Computed values

## IrNiCu2 in C2/m, +2% biaxial strain in the (100) plane
HSE06 results
calculated electronic band gap: 0.0 eV